beta-Sn twin boundary with twin plane (323) / r2SCAN meta-GGA (remark: not checked against measurements; r2SCAN puts another bulk phase lower; a lower structure may exist; may depend on the cell's size; the boundary is a wide layer) / work of separation from the relaxed surface energies of the pristine crystal 0.76 J m⁻²